Computed values

Task: estimate the r2SCAN+rVV10 result for an individual Pt adatom on Ta(110) at +1.5% (tensile) in-plane biaxial strain.
Answer: distance to the nearest Ta atom (at its lowest site) 2.53 Å, height above the clean surface's outermost atom (at its lowest site) 1.81 Å, Bader charge (at its lowest site) -1.08 e and magnitude of its Hirshfeld spin moment (at its lowest site) 0.00 μB